Simulation summary

TASK on r2SCAN geometries gives Cl-doped wurtzite CdSe (P6₃mc) with 6.25% of the Se sites replaced by Cl (1.1×10²¹ cm⁻³) (non-SOC calculation, ordered array of charge-neutral dopants, undoped r2SCAN+rVV10 cell parameters) (remark: the same calculation in HSE06 missed its lab check) an optical band gap widening of the undoped host with the same number of electrons in the rigid-band model of 1.403 eV, a rigid-band electron optical effective mass of the undoped host at equal carrier density of 0.474 mₑ and an unscreened ħω_p (undoped host, rigid bands, same electron concentration) of 1.79 eV.
DFT-r2SCAN gives Te-site-doped CdTe (F-43m) with 9.0×10²⁰ P atoms per cm³ (6.25% of that sublattice) (non-SOC calculation, ordered array of charge-neutral dopants, undoped r2SCAN+rVV10 cell parameters) (remark: the same calculation in HSE06 missed its lab check) a rigid-band blue shift of the absorption edge of the undoped host at the same hole density of 0.386 eV, a Drude effective mass for an equal density of holes in the rigid bands of the undoped host of 0.637 mₑ and a rigid-band unscreened plasma energy of the pristine host at equal hole density of 1.40 eV.
LAK on r2SCAN geometries predicts that In-site-doped InP (F-43m) with 3.1×10²⁰ Ca atoms per cm³ (1.56% of that sublattice) (non-SOC calculation, ordered array of charge-neutral dopants, undoped r2SCAN+rVV10 cell parameters) (remark: the same calculation in HSE06 missed its lab check) has an increase in the optical gap ΔEg,opt of 0.210 eV, an optical effective mass of the valence-band holes of 0.636 mₑ and a bare free-carrier plasmon energy of 0.815 eV.
LAK on r2SCAN geometries gives P-4m2 GaAlAs2 with 3.4×10²⁰ C atoms/cm³ occupying 1.56% of the As positions (chemically ordered alloy, periodic neutral impurities, r2SCAN lattice of the undoped host, spin-orbit coupling neglected) (remark: the same calculation in HSE06 missed its lab check) an increase in the optical gap ΔEg,opt of 0.081 eV, an optical effective mass of the valence-band holes of 0.492 mₑ and a bare free-carrier plasmon energy of 0.979 eV.